Simulation summary

PBEsol on HSE06 geometries run on diamond-cubic Ge in Fd-3m, vanadium interstitial defect, at the measured lattice, charge +2, spin 3/2, about Td symmetry, nucleus: Ge with 4 Ge at 2.44 Å, 5.02 Å from the atom with the most spin, mean of 4 alike (remark: the isotropic part lacks core polarization) finished: isotropic ⁷³Ge hyperfine constant = -4.50 MHz, anisotropic ⁷³Ge hyperfine coupling constant b (A∥ = a + 2b) = -0.24 MHz
DD-PBE0 on HSE06 geometries run on zincblende SiGe in F-43m, Ga_Si-V_Si associate, an ordered alloy, charge 0, spin 1/2, about C1 symmetry, nucleus: Ge with 3 Si at 2.42 to 2.51 Å, 3.71 Å from the atom with the most spin (remark: rough, as it's sensitive to the k-mesh; the isotropic part lacks core polarization) finished: isotropic ⁷³Ge hyperfine constant = -22.0 MHz, anisotropic ⁷³Ge hyperfine coupling constant b (A∥ = a + 2b) = -1.61 MHz